Calculated properties

amorphous Al2O3 on amorphous In3GaZn2O8, O vacancy (charge +2; 5.2 Å into the amorphous In3GaZn2O8 from the interface; nearest its centre are Zn at 1.7 Å, O at 1.8 Å and Zn at 2.1 Å) in a stack
functional: PBEsol on HSE06 geometries
remark: atoms' shifts narrowly missed their lab check; one small model of the interface; includes a wider rearrangement of the stack
initial-state In 3d binding-energy shift caused by the defect (one atom 2.6 Å from the defect's centre, the higher in value of 2 sorts there): 0.75 eV
initial-state O 1s binding-energy shift caused by the defect (one atom 2.9 Å from the defect's centre): 0.47 eV
initial-state O 1s binding-energy shift caused by the defect (one atom 3.0 Å from the defect's centre, the lower in value of 2 sorts there): 0.31 eV
initial-state O 1s binding-energy shift caused by the defect (one atom 3.0 Å from the defect's centre, the higher in value of 2 sorts there): 0.73 eV
initial-state Zn 2p binding-energy shift caused by the defect (one atom 3.1 Å from the defect's centre): 0.26 eV
initial-state O 1s binding-energy shift caused by the defect (one atom 3.2 Å from the defect's centre, the lower in value of 2 sorts there): 0.20 eV